Computed values

trigonal TiMo3CN3 (space group P3m1, No. 156), point defect v_N (q = 0) (site 2 of 3), 32-atom cell | DFT (PBEsol) | electronic DOS in a window of about ±0.4 eV centered on the Fermi energy 0.386 states/eV per atom
NbSe2 (space group Cm) | rev-vdW-DF2 (remark: doubtful) | electronic DOS in a window of about ±0.4 eV centered on the Fermi energy 0.729 states/eV per atom